| compound | symmetry | system | theory | remark | result |
|---|---|---|---|---|---|
| 4H-SiC | #186 | defect pair of substitutional N on the C site and H in an interstitial position, at a cubic (k) C lattice site, total spin moment 1 μB in the +1 charge state and 0 μB in the 0 charge state | HSE | one charge is never the lowest (negative U); such values missed their lab check | reorganisation energy λ for q = +1, starting at the q = 0 equilibrium geometry 0.67 eV; dimensionless Huang–Rhys coupling constant S for the defect relaxing in charge state +1 from its charge 0 geometry 10; accepting-mode phonon energy ħΩ for charge state +1, along the +1/0 configuration coordinate 61 meV; reorganisation energy λ for q = 0, starting at the q = +1 equilibrium geometry 0.88 eV; dimensionless Huang–Rhys coupling constant S for the defect relaxing in charge state 0 from its charge +1 geometry 11; accepting-mode phonon energy ħΩ for charge state 0, along the +1/0 configuration coordinate 75 meV |
| low quartz (SiO₂) | - | substitutional As on the O site, μ_tot(q = 0) = 1 μB, μ_tot(q = -1) = 0 μB | HSE | a lower state was found; such values missed their lab check | reorganisation energy λ for q = 0, starting at the q = -1 equilibrium geometry 0.98 eV; dimensionless Huang–Rhys coupling constant S for the defect relaxing in charge state 0 from its charge -1 geometry 19; accepting-mode phonon energy ħΩ for charge state 0, along the 0/-1 configuration coordinate 39 meV; reorganisation energy λ for q = -1, starting at the q = 0 equilibrium geometry 0.97 eV; dimensionless Huang–Rhys coupling constant S for the defect relaxing in charge state -1 from its charge 0 geometry 19; accepting-mode phonon energy ħΩ for charge state -1, along the 0/-1 configuration coordinate 40 meV |
| β-Si3N4 | P63/m | C on Si's site next to interstitial H, net spin 1 μB at charge 0 and 0 μB at charge -1, in a metastable form at charge -1 | HISS | one charge is never the lowest (negative U); it has rearranged away from the named sites; such values missed their lab check | reorganisation energy λ for q = 0, starting at the q = -1 equilibrium geometry 1.63 eV; dimensionless Huang–Rhys coupling constant S for the defect relaxing in charge state 0 from its charge -1 geometry 24; accepting-mode phonon energy ħΩ for charge state 0, along the 0/-1 configuration coordinate 63 meV; reorganisation energy λ for q = -1, starting at the q = 0 equilibrium geometry 1.16 eV; dimensionless Huang–Rhys coupling constant S for the defect relaxing in charge state -1 from its charge 0 geometry 14; accepting-mode phonon energy ħΩ for charge state -1, along the 0/-1 configuration coordinate 75 meV |
| ZnGaInO₄ | #10 | substitutional W on the In site, cations ordered, In site, first shell of 6 O with mean distance 2.19 Å, m_tot = 1 μB at q = +2 and 2 μB at q = +1 | HSE | such values missed their lab check | reorganisation energy λ for q = +2, starting at the q = +1 equilibrium geometry 0.93 eV; dimensionless Huang–Rhys coupling constant S for the defect relaxing in charge state +2 from its charge +1 geometry 20; accepting-mode phonon energy ħΩ for charge state +2, along the +2/+1 configuration coordinate 42 meV; accepting-mode phonon energy ħΩ for charge state +1, along the +2/+1 configuration coordinate 41 meV; FWHM at 0 K of the luminescence from hole capture by a centre of charge +1 0.49 eV |
| wurtzite GaN | #186 | substitutional Sb on the Ga site, μ_tot(q = +1) = 1 μB, μ_tot(q = 0) = 0 μB | HSE | such values missed their lab check | reorganisation energy λ for q = +1, starting at the q = 0 equilibrium geometry 1.40 eV; reorganisation energy λ for q = 0, starting at the q = +1 equilibrium geometry 0.68 eV |
| β-Ga₂O₃ | #12 | Ga monovacancy, Ga site in a shell of 4 O, mean radius 1.84 Å, charge states +2 and +1 with net moments of 3 μB and 2 μB respectively | r²SCAN | the same atoms are lower as another defect; the spin is unsure; one charge would lose its carrier to a band; from an extrapolated curve; such values missed their lab check | reorganisation energy λ for q = +2, starting at the q = +1 equilibrium geometry 0.99 eV |
| bixbyite In₂O₃ | - | O monovacancy, μ_tot(q = +2) = 0 μB, μ_tot(q = +1) = 1 μB | r²SCAN | one charge would lose its carrier to a band; such values missed their lab check | reorganisation energy λ for q = +2, starting at the q = +1 equilibrium geometry 0.43 eV; dimensionless Huang–Rhys coupling constant S for the defect relaxing in charge state +2 from its charge +1 geometry 12; accepting-mode phonon energy ħΩ for charge state +2, along the +2/+1 configuration coordinate 23 meV; accepting-mode phonon energy ħΩ for charge state +1, along the +2/+1 configuration coordinate 13 meV |
| diamond cubic Si | - | Bi-vacancy complex, μ_tot(q = 0) = 1 μB, μ_tot(q = -1) = 2 μB | HSE | the spin is unsure; may be a broken-symmetry spin state; such values missed their lab check | reorganisation energy λ for q = 0, starting at the q = -1 equilibrium geometry 0.11 eV; dimensionless Huang–Rhys coupling constant S for the defect relaxing in charge state 0 from its charge -1 geometry 6.9; accepting-mode phonon energy ħΩ for charge state 0, along the 0/-1 configuration coordinate 15 meV; reorganisation energy λ for q = -1, starting at the q = 0 equilibrium geometry 0.10 eV; dimensionless Huang–Rhys coupling constant S for the defect relaxing in charge state -1 from its charge 0 geometry 6.8; accepting-mode phonon energy ħΩ for charge state -1, along the 0/-1 configuration coordinate 15 meV |